tetragonal Co2SrPAs(100) surface (No. 107), thickness t = 3.8 Å / GGA-PBEsol / γ_surf 1.3 J/m²
rhombohedral Ga4Ag2PdBa(10-10) surface (No. 166), thickness t = 3.8 Å / r²SCAN / γ_surf 0.8 J/m²
monoclinic iron chromium sulfide(010) surface (No. 12), thickness t = 4.7 Å / MACE-MPA-0 (machine-learned potential) / γ_surf 0.6 J/m²
AgZnPS4 (I-4), (100) surface, 11.3 Å film / GAM (remark: doubtful: it includes the strain energy of another functional's geometry) / γ_surf 0.2 J/m²
tetragonal AgLaOSe(100) surface (No. 129), thickness t = 4.1 Å / r²SCAN / γ_surf 0.7 J/m²
cubic SnPdScLi(110) surface (No. 216), thickness t = 9.1 Å / r²SCAN / γ_surf 1.2 J/m²
trigonal Cu2AgSrSb2(10-10) surface (No. 164), thickness t = 15.2 Å / WC (remark: doubtful: it includes the strain energy of another functional's geometry) / γ_surf 1.0 J/m²
trigonal Zn3Cd2MgS6(10-10) surface (No. 157), thickness t = 5.9 Å / AM05 (remark: doubtful: it includes the strain energy of another functional's geometry) / γ_surf 0.4 J/m²